{"compound": "bare Si(100), with buckled dimers (p(2×2))", "system": "N atom (bonded to 3 Si of the surface) of reacted NF3 (split into N (on Si) and 3 × F (on Si)), coverage 0.85 per nm²", "method": "HSE06 ΔSCF on r²SCAN+rVV10 geometries", "remark": "other products may be lower", "BE(N 1s) relative to E_vac of the surface prior to adsorption (single-line experimental calibration) [eV]": 402.42}
{"compound": "ferroelectric orthorhombic hafnium oxide", "system": "interstitial titanium diffusion, path: the lowest for long-range travel along one line, charge +4", "method": "DFT (r2SCAN)", "remark": "not checked against measurements", "activation energy for migration under hydrostatic strain, volume change -1.5% [eV]": 2.562, "activation energy for migration under hydrostatic strain, volume change +1.5% [eV]": 2.711, "migration energy at +2% biaxial strain in the (001) plane [eV]": 2.878, "migration energy at -1% strain under uniaxial stress along [100] [eV]": 2.576, "migration energy at +1% strain under uniaxial stress along [100] [eV]": 2.717}
{"compound": "CH2C(C)CC(CH)CH/Ru(10-15)", "method": "rev-vdW-DF2", "closest C(ads)–Ru(surf) contact [Å]": 1.98, "length of the longest C-C bond within the adsorbed species [Å]": 1.51}
{"compound": "non-crystalline TiO2", "system": "one He atom, at one cell's bottleneck, centred 1.77 Å from the nearest atom of the undisturbed glass, closest contact He to O 2.03 Å, at the transition state", "method": "r²SCAN+rVV10", "remark": "a learned potential made the glass; what the saddle joins is unconfirmed; the barrier is only a lower bound for its path", "highest harmonic frequency from the guest-only partial Hessian [1/cm]": 750, "2nd highest harmonic frequency of the guest (host atoms fixed) [1/cm]": 450}
{"compound": "beta-silicon nitride", "system": "Si_N-Al_Si, charge +4, Cs symmetry, local vibrational mode: the 2nd highest of 3, mostly of atoms other than the defect's Al, in a phonon gap", "method": "RPBE at r²SCAN's lattice", "remark": "its lab check passed, but had no case like this", "harm. freq. [1/cm]": 787}
{"compound": "cubic In2O3 (space group Ia-3) in which Nb replaces 3.12% of the In atoms (9.5×10²⁰ cm⁻³)", "system": "periodic array of neutral dopants, site beside 6 O, at the undoped r2SCAN lattice, site symmetry 2, no spin-orbit coupling", "method": "DFT (r2SCAN)", "remark": "the same calculation in HSE06 missed its lab check; another form is close in energy, and other methods may prefer it", "computed doped-minus-undoped band gap difference using the host-like band edges [eV]": 0.079}
{"compound": "amorphous In-Ga-Zn oxide (In:Ga:Zn = 2:2:1)", "system": "O atom (bonded to 1 In, 1 Ga and 2 Zn; 3.77 Å from the defect) at interstitial H (charge +1; as a hydroxyl; nearest metals Zn at 2.4 Å, Zn at 2.6 Å, In at 2.7 Å, In at 2.7 Å and In at 2.8 Å)", "method": "LAK on r²SCAN geometries", "remark": "such values missed their lab check; a learned potential made the glass", "¹⁷O C_Q [MHz]": 2.37}
{"compound": "S substituting for Al at the Σ5 (310)[001] symmetric tilt grain boundary in L1_2-Al3Sc", "system": "substituting for Al 0.2 Å from the boundary plane, one solute atom per 1.06 nm²", "method": "DFT (r2SCAN)", "remark": "not checked against measurements", "ΔE_seg from a substitutional site in bulk Al3Sc (negative = attractive) [eV]": -1.65}
{"compound": "pristine (100) surface of TiN", "system": "reaction Hf(NEtMe)4 → C12H31HfN4* + H* (by C-H scission, on the surface's metal atoms; Hf(NEtMe)4 = tetrakis(ethylmethylamido)hafnium), 1.16 nm² cell, gas at 10 Pa", "method": "transition-state theory on r²SCAN+rVV10", "remark": "this method missed its lab check on sticking probabilities; crowded by its periodic images", "Arrhenius parameter Ea for the rate constant from the adsorbed state at 250 °C [eV]": 1.01, "log10 of the prefactor of the reaction from the adsorbed state in s⁻¹ at 250 °C": 13.0, "log10(k/s⁻¹) from the adsorbed state at 250 °C": 3.3, "log10(k_rev/s⁻¹) at 250 °C": 7.0, "log10 of the probability of reaction per gas-surface collision at 250 °C": 0.0}
{"compound": "amorphous MoO3, OH coverage 4.1 nm⁻² (native MoOx model)", "system": "reaction [C4H9S]* + MoO2Cl2 → Cl* + [C4H9S]MoO2Cl at a full inhibitor layer of butanethiol (bound by BuSH + OH* → C4H9S* + H2O; 4.1 per nm²), less one molecule per cell,, 1.46 nm² cell", "method": "optB88-vdW//r²SCAN+rVV10", "remark": "not checked against measurements; its electronic state is in doubt; one patch of a glass that a learned potential made", "E(separated products) − E(separated reactants) [eV]": 0.34}
{"compound": "Cl atom transfer from adsorbed SiBrCl to the Si-terminated TaSi2(10-12) surface, leaving SiBr*", "method": "rev-vdW-DF2", "remark": "not checked against measurements", "reaction energy at infinite separation of the adsorbed species [eV]": -0.77}
{"compound": "N dangling bond bonded to two Si, close to the interface of Si3N4 on polar Al0.25Ga0.75N faces", "system": "3.4 Å into the amorphous Si3N4 from interface 2, the N face, (000-1), of Al0.25Ga0.75N against Si3N4", "method": "TASK", "remark": "one site in one model; shallow levels aren't counted; the defect moves or rebonds away from this site", "equilibrium charge state with EF = E_VBM of Al0.25Ga0.75N [e]": 1, "most stable defect charge when the Fermi energy is at the bottom of the Al0.25Ga0.75N conduction band [e]": -1}
{"compound": "isolated Cl adatom on clean, distorted cubic TaN(100)", "method": "transition-state theory on RPBE with rev-vdW-DF2's prefactor", "remark": "the same calculation in r2SCAN+rVV10 missed its lab check on barriers; the program warned about an electronic state; a soft, vacancy-free slab, unlike the real crystal", "Γ_hop per path in the easiest direction at 25 °C [s⁻¹]": 240000, "Γ_hop per path in the easiest direction at 100 °C [s⁻¹]": 6.1e+06, "Γ_hop per path in the easiest direction at 250 °C [s⁻¹]": 2.4e+08, "Γ_hop per path in the easiest direction at 400 °C [s⁻¹]": 1.9e+09}
{"compound": "amorphous InGaZnO4 of low density (4.75 g/cm³)", "system": "In atom (bonded to 5 O at 2.09 to 2.18 Å), defect-free, quenched sample 6", "method": "LAK on r²SCAN geometries", "remark": "such values missed their lab check, which had only other elements; a learned potential made the glass", "¹¹⁵In quadrupolar coupling constant C_Q [MHz]": 115}
{"compound": "a Si dangling bond (backed by two Si and one O) near the interface of HfO2/SiO2 on Si(001)", "system": "0.6 Å into the Si from interface 1, the upper (001) face of Si against SiO2, total charge 0, reaction: Si-H + NH3 → Si-NH2 + H2", "method": "r²SCAN+rVV10", "remark": "one path at one site in one model; an end point may not be fully relaxed; not checked against measurements", "forward activation energy [eV]": 1.39, "back-reaction barrier, Eb,rev [eV]": 1.46, "ΔE = E_final − E_initial [eV]": -0.08}
{"compound": "CsCl-type CaTl", "space_group": "Pm-3m", "system": "r2SCAN structure", "method": "DFT-PBEsol", "ρ₀λ product (constant mean free path approximation) [×10⁻¹⁶ Ω m²]": 11.7}